Within LDA, Tl₂InCl₃ (Cmmm) (remark: doubtful: it includes the strain energy of another functional's geometry) is found to have a formation energy of -1.0 eV/atom.
LaLuAl₂O₆ (P4/mmm) was studied in SevenNet-l3i5 (machine-learned potential) (remark: without LO-TO splitting), where its maximum zone-center phonon frequency (no LO-TO splitting) equals 822 1/cm.
Within LDA, ZrVC₂ (R3̄m) (lattice fixed to that of ZrTaC₂) is found to have a density of states within about 0.2 eV of the Fermi energy of 0.510 states/eV per atom and a mean magnitude of the group velocity on the Fermi surface of 3.593 10⁵ m/s.
TlGaAs2 (P4/mmm) was studied in PBE (remark: doubtful: the k-mesh, or the interpolation on it, may be too coarse), where its density of states within about 0.2 eV of the Fermi energy equals 0.512 states/eV per atom and its mean magnitude of the group velocity on the Fermi surface equals 7.064 10⁵ m/s.
GeSi5 (Imm2) (+3% uniaxial strain along [001]) was studied in HSE06@PBE, where its calculated minimum vertical band gap equals 1.734 eV.
Within PBE, Pb₂NbSnO₆ (P4/mmm) is found to have a density of states within about 0.2 eV of the Fermi energy of 0.373 states/eV per atom.
Within PBEsol, Co₂Pd₃Si₁₀ (I4/mmm) is found to have a mean atomic volume of 14 Å³ per atom.
Within PBE, RuTiSn (P6₃/mmc) is found to have a crystal density of 8.774 g/cm3, an average nearest-neighbor distance of 2.692 Å, a length of lattice vector a of 4.606 Å, a lattice parameter c of 5.515 Å and a mean bond length between the Ru site and its 11 nearest neighbours of 2.860 Å.
Within PBE+D3(BJ), rocksalt tin monophosphide (Fm3̄m) is found to have a density of states within about 0.2 eV of the Fermi energy of 0.319 states/eV per atom, a mean magnitude of the group velocity on the Fermi surface of 13.93 10⁵ m/s and an energy difference ΔE with respect to the I4mm phase of -8.91 meV per atom.
Within r2SCAN, Si₂CGe (P3m1) is found to have a minimum optical phonon frequency ω_min at the Γ point (imaginary modes negative) of 117.6 1/cm.
Within PBE, Hg2MoO4 (I4/mmm) is found to have a mean atomic volume of 15 Å³ per atom.
Fe₃Co₂Ni₇ (Pmmm) ((001)-plane biaxial strain: -3%) was studied in PBE, where its longest Fe bond length in the first coordination shell equals 2.530 Å and its strain perpendicular to the (001) plane equals 3.474 %.